DFT results

B3LYP-D4/C-PCM with 12 explicit outer waters gives [Mo(H3SiO4)(H2O)5]²⁺(aq) (octahedral, quartet, ligand bound by 1 O, protonated at O ×3; ligand, in any protonation state: silicate) an average Mo–O bond distance to the ligand of 2.050 Å, an average molybdenum–water bond length of 2.163 Å, a hydrogen-bond number NHB (donor: solute, acceptor: outer waters) of 10 and a number of solute–outer water hydrogen bonds with the solute as acceptor of 3.